Computed values

Compound	Space group	System	Method	Remark	Result
In2GaNAs2	P3m1	-	DFT-PBEsol	-	density of states within about 0.4 eV of the Fermi energy 0.093 states/eV per atom
Ti3InN4	Pm-3m	S substituting for N (next to 6 Ti), 1 in 16	DFT-PBEsol	-	density of states within about 0.4 eV of the Fermi energy 0.371 states/eV per atom
LiFeAs	P4/nmm	neutral Li vacancy, 24-atom cell	SCAN	-	density of states within about 0.4 eV of the Fermi energy 0.603 states/eV per atom; spin polarization near EF 11.18 %; net spin magnetisation per cell 14.91 μB; largest local spin magnetic moment μ_spin 2.017 μB
NiSe₂	Pa3̄	-	DFT (r2SCAN)	-	density of states within about 0.4 eV of the Fermi energy 0.586 states/eV per atom
MnP-type NiSi	Pnma	substitutional gallium impurity at the silicon site (GaSi), substituted fraction x = 1/16	DFT-PBE	-	density of states within about 0.4 eV of the Fermi energy 0.289 states/eV per atom
IrNiSi4	R-3m	-	DFT (r2SCAN)	-	density of states within about 0.4 eV of the Fermi energy 0.205 states/eV per atom
VMoS₄	P6̄m2	-	DFT (LDA)	-	density of states within about 0.4 eV of the Fermi energy 0.402 states/eV per atom; largest local spin magnetic moment μ_spin 0.001 μB; spin polarization near EF -8.89 %
half-Heusler SnCuMg	-	neutral vacancy on the magnesium sublattice (VMg), 24 atoms/cell	revTPSS	-	density of states within about 0.4 eV of the Fermi energy 0.381 states/eV per atom
Ta4CN	P-3m1	neutral N vacancy, 24-atom cell	DFT-PBEsol	-	density of states within about 0.4 eV of the Fermi energy 0.520 states/eV per atom
Ag	R3̄m	gold at a substitutional site (AuAg) (site 1 of 2), dopant: Au, 8.33%	DFT-PBEsol	-	density of states within about 0.4 eV of the Fermi energy 0.282 states/eV per atom
PdAu	R-3m	Ag substituting for Au, under +0.8% of biaxial strain in the (0001) plane ({111} on the underlying cubic axes), 12.5% Ag	vdW-DF-C09	doubtful	density of states within about 0.4 eV of the Fermi energy 0.620 states/eV per atom
pyrite-type PtSb₂	Pa3̄	neutral vacancy on the antimony sublattice (VSb), 24 atoms/cell	rev-vdW-DF2	-	density of states within about 0.4 eV of the Fermi energy 0.280 states/eV per atom
HfRe2	P63/mmc	neutral Re vacancy (site 1 of 2), 36-atom cell	DFT (r2SCAN)	-	density of states within about 0.4 eV of the Fermi energy 0.779 states/eV per atom
NiCo₃Si₈	Pm3̄m	neutral vacancy on the silicon sublattice (VSi), 24 atoms/cell	DFT-PBEsol	-	density of states within about 0.4 eV of the Fermi energy 0.384 states/eV per atom
bcc Fe	-	silver at a substitutional site (AgFe), substituted fraction x = 1/32	DFT-PBEsol	-	density of states within about 0.4 eV of the Fermi energy 0.988 states/eV per atom; spin polarization near EF 23.42 %; largest local spin magnetic moment μ_spin 2.168 μB
Al₂CoRu	Fm3̄m	neutral aluminum antisite on the ruthenium site (AlRu), 32 atoms/cell	rev-vdW-DF2	-	density of states within about 0.4 eV of the Fermi energy 0.356 states/eV per atom
ZrNi2	Fd-3m	-	DFT (LDA)	-	density of states within about 0.4 eV of the Fermi energy 1.013 states/eV per atom
RuBr₃	P6₃/mcm	substitutional iodine impurity at the bromine site (IBr), substituted fraction x = 1/18	optB88-vdW	-	density of states within about 0.4 eV of the Fermi energy 0.616 states/eV per atom
VZr₃C₄	Pm3̄m	-	DFT-PBEsol	-	density of states within about 0.4 eV of the Fermi energy 0.348 states/eV per atom
tetragonal Mn₂As	P4/nmm	substitutional silicon impurity at the arsenic site (SiAs), substituted fraction x = 1/8	DFT-PBE	-	density of states within about 0.4 eV of the Fermi energy 0.689 states/eV per atom; spin polarization near EF -22.10 %; net spin magnetisation per cell 40.29 μB; largest local spin magnetic moment μ_spin 3.095 μB
GeSi₅C₅Sn	P3m1	neutral vacancy on the silicon sublattice (VSi) (site 3 of 5), 36 atoms/cell	DFT-PBEsol	-	density of states within about 0.4 eV of the Fermi energy 0.164 states/eV per atom
InAgLi₂	F4̄3m	neutral silver antisite on the lithium site (AgLi) (next to 4 Ag and 4 Li), 32 atoms/cell	DFT-PBEsol	-	density of states within about 0.4 eV of the Fermi energy 0.324 states/eV per atom
ordered NbS₀.₅Se₁.₅	P3m1	neutral vacancy on the selenium sublattice (VSe) (site 3 of 3), 24 atoms/cell	PBE+D3(BJ)	doubtful	density of states within about 0.4 eV of the Fermi energy 0.581 states/eV per atom
ZrHf₂CN₂	P3m1	neutral vacancy on the hafnium sublattice (VHf) (next to 3 C and 3 N), 24 atoms/cell	optB88-vdW	-	density of states within about 0.4 eV of the Fermi energy 0.165 states/eV per atom